With r2SCAN, we obtain for V solute in HfB2 (hafnium diboride) (P6/mmm) (Δμi ≤ 0 and vacancy E_f ≥ 0 as the only bounds on the rich limits, no limits from other compounds) (remark: this method missed its lab check; may not be converged with the cell's size; this route is in doubt) an equilibrium activation energy of diffusion by Hf vacancies, from its most stable site (Hf-rich) of 10.36 eV and an equilibrium activation energy of diffusion by Hf vacancies, from its most stable site (B-rich) of 7.15 eV.